Computed values

| compound | system | method | remark | result |
|---|---|---|---|---|
| arsenic-vacancy–fluorine complex near the interface of Al2O3-capped cation-terminated In0.5Ga0.5As(001) | 7.9 Å below interface 1 on the In0.5Ga0.5As side, top Al2O3/cation-terminated In0.5Ga0.5As(001) interface | TASK | one site in one model; the same calculation in HSE06 missed its lab check | ε(+2/0) − E_VBM, In0.5Ga0.5As 0.13 eV |
| an As vacancy near the interface of pseudomorphic In0.5Ga0.5As on InP(001) | 3.7 Å into the In0.5Ga0.5As from interface 1, at a site bonded to 2 Ga + 2 In | TASK | one site in one model; one charge is only metastable; the same calculation in HSE06 missed its lab check | ε(+3/+2) − E_VBM, In0.5Ga0.5As -0.22 eV; ε(+3/+1) − E_VBM, In0.5Ga0.5As -0.49 eV; ε(+2/+1) − E_VBM, In0.5Ga0.5As -0.76 eV |